Formula  Symmetry  System  Theory  Nearest-neighbour Pt–As distance, charge state +1 [Å]  Δr(Pt) from the lattice site, q = +1 [Å]  Nearest-neighbour Pt–As distance, charge state 0 [Å]  Δr(Pt) from the lattice site, q = 0 [Å]  Nearest-neighbour Pt–As distance, charge state -2 [Å]  Δr(Pt) from the lattice site, q = -2 [Å]
ordered In0.25Al0.75As  P-43m  Pt_Al, alloy with ordered site occupancies  r2SCAN  2.45  0.07  2.45  0.10  2.46  0.02